Simulation summary

Crystal	Symmetry	Case	Functional	Remark	Surface energy σ [J/m2]
MgHgZn2O4(11-20)	P3m1, #156	5.0 Å slab	MACE-MPA-0 (machine-learned potential)	-	0.7
Hg2ZnTeS2(100)	Imm2, #44	4.3 Å slab	PET-OMat-S+D3(BJ) (machine-learned potential)	-	0.3
SrZnNF(100)	P4/nmm, #129	5.5 Å slab	PBE	doubtful: it includes the strain energy of another functional's geometry	0.6
W3Mo2	C2/m	(001) surface, 10.0 Å film	PET-OMat-S (machine-learned potential)	-	3.2
NaCuO2(010)	C2/m, #12	8.3 Å slab	WC	doubtful: it includes the strain energy of another functional's geometry	1.7
WPtPd(100)	Imm2, #44	4.1 Å slab	r2SCAN	doubtful: it includes the strain energy of another functional's geometry	2.5
wurtzite AlP	P63mc	(11-20) surface, 11.7 Å film	LDA	doubtful: it includes the strain energy of another functional's geometry	1.0
CoNi2Si6(100)	Immm, #71	7.6 Å slab	PET-OMat-S (machine-learned potential)	-	1.4